Simulation summary

ordered Hg0.75Cd0.25Te (No. 121), (102) surface / r2SCAN+rVV10 / surface energy 0.29 J/m²
Al3 La1 O7 Sr1 (No. 35), (311) surface / DFT-r2SCAN / surface energy 1.43 J/m²
perovskite SrIrO3 (No. 62), (210) surface / DFT-r2SCAN / surface energy 1.19 J/m²
Zr2PtSi2 (Immm), (112) surface / DFT-r2SCAN / surface energy 1.81 J/m²
In1 Pd1 Zn1 (No. 62), (210) surface / DFT-r2SCAN / surface energy 0.97 J/m²
Bi1 Pr2 Sn3 (No. 38), (001) surface / DFT-r2SCAN / surface energy 0.83 J/m²
Fe1 V1 Zr1 (No. 38), (120) surface / DFT-r2SCAN / surface energy 2.34 J/m²
Bi2GeO5 (Cmc21), (310) surface / r2SCAN+rVV10 / surface energy 0.91 J/m²
Cu2 Ge1 S2 Se1 (No. 9), (010) surface / DFT-r2SCAN / surface energy 0.47 J/m²
CaMg15Ta8N24 (P1), (010) surface / DFT-r2SCAN / surface energy 1.22 J/m²
Sc4ZrO (C2/c), (71-1) surface / r2SCAN+rVV10 / surface energy 1.62 J/m²
As1 Ba2 Mg1 P1 (No. 36), (021) surface / DFT-r2SCAN (remark: may be polar) / surface energy 0.66 J/m²
1T-NbTe2, (0001) surface / r2SCAN+D4 / surface energy 0.15 J/m²
Hf1 S3 Sn1 (No. 62), (101) surface / r2SCAN+rVV10 / surface energy 0.29 J/m²
beta-TiCu3, (100) surface / DFT-r2SCAN / surface energy 1.94 J/m²
V2RuOs (Fm-3m), (110) surface / DFT-r2SCAN / surface energy 2.75 J/m²